According to r²SCAN, orthorhombic barium zinc sulfide BaZn2S3 [Pbcn, no. 60] has a mean atomic volume of 24.6 Å3/atom.